Crystal	Space group	Method	Energy of formation [eV per atom]
Cu2BrCl	P-4m2	r²SCAN+D4	-0.43
orthorhombic BiSbTeS$_2$	Pnma, #62	r²SCAN+rVV10	-0.29
BaTlInGa2	I-4m2	r2SCAN	-0.44
monoclinic Ge$_2$SeI$_2$	Cm, #8	r²SCAN+rVV10	-0.24
orthorhombic In$_2$Zn$_2$N$_3$F	Pmc2$_1$, #26	r²SCAN+rVV10	-0.57
rhombohedral Ba$_2$MgB$_2$O$_6$	R$\bar{3}$m, #166	HSE06	-2.87
tetragonal SnRb$_2$Te$_5$	I4/mcm, #140	PBE	-0.54
Tl2SnS3	C2/m	r²SCAN+rVV10	-0.50